## S_O near the interface of monolayer MoS2 capped with amorphous HfO2, 5.5 Å into the amorphous HfO2 from interface 2, at a site bonded to 3 Hf
r²SCAN+rVV10 results
remark: one site in one model; shallow levels aren't counted; a more oxidized form may be more stable; its depth differs with its charge
energetically favored charge state with EF at the top of the valence band of monolayer MoS2: 4 e
lowest-energy charge state when the Fermi level is at the conduction band edge of the MoS2 monolayer: 0.00 e